DFT results

compound; space group; system; method; result; expt.
SnLi4S4; I222; -; HSE06; calculated band gap 2.7 eV; SnLi4S4 (orthorhombic, Pnma): band gap 3.54 eV
GaSb:Zn,Se ([Zn] = 10^19.6 cm⁻³, [Se] = 10^18.3 cm⁻³) grown at 400 °C with anion share 0; -; -; VASP (PBEsol with hybrid band edges); "log10 of the holes per cm³ 19.58; log10 of the compensating charge per cm³ 17.59; log10 of the solubility per cm³ 19.09; supersaturation 0.0110 eV"; -
TaS2Br2; P-1; -; r²SCAN+rVV10; formation energy -0.9 eV per atom; -
distorted perovskite HfSrS3; -; P_S; the study of a defect (r²SCAN+rVV10, against HSE06's band edges); "peak energy of the emission 0.67 eV; defect's classical barrier to capture 0.21 eV"; -
ZnPb2TeO6; R-3; -; HSE06; calculated least direct gap 3.50 eV; -
CdLiPO4; I-4; -; r²SCAN+rVV10; "density 4.04 g/cm³; energy above competing phases 103 meV/atom; cohesive energy 4.74 eV/atom"; -
IrHoSi; Pnma; -; r2SCAN; formation energy -1.2 eV per atom; -
Pd3Rh-coated platinum (111) at 200 °C under a strain of +2%; -; -; VASP (RPBE); "d-band centre -1.64 eV; lowest exchange energy with the second layer -0.33 eV; CO adsorption energy -1.92 eV; M-CO stretch of atop CO 511 cm⁻¹; C-O stretch of atop CO 2023 cm⁻¹"; -
GaIn3As4 system at a strain level of −2 percent; -; -; PBEsol; energy above the binaries 13.2 meV per atom; -
Si: silicon with 1 C, 1 O, 1 Si and 1 H added, structure faf63c; -; -; our DFT code (PBEsol); energy from the start -3.23 eV; -
Al3ZnAs3I2; C2221; -; r²SCAN+rVV10; calculated band gap 2.2 eV; -
LuSi(010); Pnma; -; PBE; work function 3.5 eV; -
MgMoO3; P-1; (211) surface; r2SCAN; surface energy 1.6 J/m²; -
Bi3LuO6; R-3; -; r2SCAN; net magnetic moment 0.0 μB per atom; -
LaY; P4/nmm; -; PBE; "density 5.42 g/cm³; energy above competing phases 29 meV/atom; cohesive energy 4.18 eV/atom; states at Fermi level 1.64 per eV per atom"; -
Tl3SbO3; P-3m1; -; HSE06; calculated least direct gap 1.42 eV; -
TlSbO3; R-3; -; rev-vdW-DF2; "density 6.87 g/cm³; energy above competing phases -87 meV/atom"; -
Ag5CuPd2; I4mm; -; r2SCAN; "density 10.64 g/cm³; energy above competing phases 38 meV/atom; cohesive energy 3.35 eV/atom; states at Fermi level 0.28 per eV per atom"; -
Al8MgBa3; P4/mmm; -; a learned potential, which relaxed it where DFT didn't; "volume, as a learned potential alone relaxes it 26.07 Å³ per atom; formation energy, as a learned potential alone relaxes it -0.249 eV per atom; energy above rivals, as a learned potential alone relaxes it 36 meV per atom"; -
InOCl; P4/nmm; -; r²SCAN+rVV10; "density 4.02 g/cm³; cohesive energy 3.84 eV/atom"; InOCl (Pmmn): density 4.64 g/cm³
0.92 µm of Ga2AsP, doped to 1e15 cm⁻³; -; -; PBEsol; energy above the binaries 8.4 meV per atom; -
BaPdZn; P4/nmm; -; r2SCAN; "density 6.49 g/cm³; cohesive energy 3.01 eV/atom; states at Fermi level 0.452 per eV per atom"; -
beryllium-doped GaAs with a dopant concentration of 10^18.1 cm⁻³, grown at 600 °C and anion share 0.5; -; -; our DFT code (r²SCAN); "log10 of the holes per cm³ 18.08; supersaturation -0.859 eV"; -
TaO5P; Cmcm; -; HSE06; calculated least direct gap 4.67 eV; -